Compound, Symmetry, System, Functional, Remark, Result
Zn2SnO4, P4122, As on Sn's site, DD-RSH-CAM, a lower state may be missing; a further charge may be stable; this method missed its lab check, "maximum stable charge state, q_max 1 e; lowest stable charge state q -1 e"
bixbyite In2O3, Ia-3, "interstitial N, charge +2, spin 1/2, about C1 symmetry, nucleus: In with 5 O at 2.09 to 2.23 Å and 1 N at 2.29 Å, 2.29 Å from the atom with the most spin", PBEsol on HSE06 geometries, -, e²Qq/h of ¹¹⁵In 121 MHz; spin density integrated over the atom's Voronoi cell 0.007 electrons
gas-phase dissociative ionization CoCl₂(thf) + e⁻ → CoCl(thf) + Cl⁺ + 2 e⁻, -, thf: tetrahydrofuran, ωB97M-V//ωB97X-D3(BJ), not checked against measurements, thermochemical threshold at 0 K 16.81 eV
amorphous In-Zn-O with In:Zn = 1:2, -, "O atom (bonded to 2 In and 2 Zn; 3.26 Å from the defect) at an O vacancy (charge 0; the missing O was bonded to 5 Zn; nearest metals Zn at 1.7 Å, Zn at 1.8 Å, Zn at 2.0 Å, Zn at 2.1 Å and Zn at 2.5 Å)", LAK on r2SCAN geometries, such values missed their lab check; a learned potential made the glass; it may ionize in a larger cell, ¹⁷O C_Q -2.12 MHz